Calculated properties

crystal  space group  theory  volume [Å3/atom]
ScZr3  Pmm2  GGA-PBEsol  22.6